Calculated properties

[PBEsol] supported Zn_4 cluster on the θ-TaN(0001) surface with a complete NH layer in the next N positions, most stable isomer not lying flat on the surface (remark: an idealized termination): shortest Zn-Zn bond length in the cluster = 2.56 Å, shortest bond length to surface N = 2.11 Å, sum of the Bader charges of the cluster atoms = 0.37 e, cluster net spin magnetic moment from Hirshfeld analysis = 0.0 μB, binding energy of the cluster to the surface, relative to the free cluster in the same frozen geometry (positive if bound) = 0.52 eV
[r2SCAN+rVV10] ZrN(100)-supported Zn_4 cluster (bare support), most stable isomer not lying flat on the surface (remark: the program warned about an electronic state): shortest Zn-Zn bond length in the cluster = 2.41 Å, shortest bond length to surface N = 2.19 Å, sum of the Bader charges of the cluster atoms = -0.83 e, cluster net spin magnetic moment from Hirshfeld analysis = 0.0 μB, binding energy of the cluster to the surface, relative to the free cluster in the same frozen geometry (positive if bound) = 3.13 eV